DFT results

Q: What does DFT (r2SCAN) give for Sc5HfN5 in C2/m?
A: The magnetic moment is 0.0 Bohr magnetons per atom.

Q: What does r2SCAN+rVV10 give for Cs4Te3SeS2 in P1?
A: The magnetic moment is 0.0 Bohr magnetons per atom.

Q: What does r2SCAN+rVV10 give for NbNOF6 in P-1?
A: The magnetic moment is 0.0 Bohr magnetons per atom.

Task: estimate the DFT (r2SCAN) result for ZrNbC2 in P4/mmm.
Answer: magnetic moment 0.0 Bohr magnetons per atom

Q: What does r2SCAN+rVV10 give for YAg3Pd3O8 in R-3m?
A: The magnetic moment is 0.0 Bohr magnetons per atom.

Task: estimate the DFT (r2SCAN) result for V4P3N in P63/mmc (remark: the magnetic order is undecided).
Answer: magnetic moment 0.0 Bohr magnetons per atom

Q: What does hybrid DFT (HSE06) give for YBiO3 in R3c?
A: The magnetic moment is 0.0 Bohr magnetons per atom.

Q: What does DFT (r2SCAN) give for Pd4Cu5Ge in P-1?
A: The magnetic moment is 0.0 Bohr magnetons per atom.

Task: estimate the DFT (r2SCAN) result for Mg4Ni6Ge2O12(AsO4) in Cm.
Answer: magnetic moment 0.1 Bohr magnetons per atom

Q: What does DFT-PBEsol give for LuPd2Cu2 in Cmmm?
A: The magnetic moment is 0.0 Bohr magnetons per atom.

Task: estimate the rev-vdW-DF2 result for BaBeSi in P4/nmm.
Answer: magnetic moment 0.0 Bohr magnetons per atom

Task: estimate the hybrid DFT (HSE06) result for Cs2LiAsO3 in P21/m.
Answer: magnetic moment 0.0 Bohr magnetons per atom

Task: estimate the DFT (r2SCAN) result for TiRuRhAl in F-43m.
Answer: magnetic moment 0.0 Bohr magnetons per atom

Q: What does DFT-PBEsol give for Mg2HfZr3N6 in C2/m?
A: The magnetic moment is 0.0 Bohr magnetons per atom.

Q: What does r2SCAN+U+rVV10 give for cubic Cs2CuSbCl6?
A: The magnetic moment is 0.0 Bohr magnetons per atom.

Task: estimate the DFT (r2SCAN) result for Ti3Co2Cu2Sb4 in R-3m.
Answer: magnetic moment 0.0 Bohr magnetons per atom